Calculated properties

Within PBEsol on HSE06 geometries, Cr on In's site in bixbyite In2O3 (space group Ia-3) (charge +1, spin 1, on the In site with 6 O at a mean 2.19 Å, about C2 symmetry, nucleus: In with 6 O at 2.16 to 2.30 Å, 3.79 Å from the atom with the most spin, mean of 2 alike) is found to have a ¹¹⁵In nuclear quadrupole coupling constant of 164 MHz and a spin density integrated over the atom's Voronoi cell of 0.002 electrons. Within HSE06, zinc on the gallium site adjacent to zinc on the gallium site in indium gallium zinc oxide InGaZnO4 (space group No. 10) (Ga and Zn ordered in rows, charge 0, spin 1, about C2h symmetry, nucleus: In with 6 O at 2.16 to 2.21 Å, 3.27 Å from the atom with the most spin, mean of 2 alike) is found to have a ¹¹⁵In nuclear quadrupole coupling constant of 180 MHz, an EFG asymmetry parameter η of 0.29, a spin density integrated over the atom's Voronoi cell of -0.002 electrons, a local s-channel spin population (PAW-sphere projection) of -0.001 electrons and a site-projected net spin of p character (PAW sphere) of -0.001 electrons.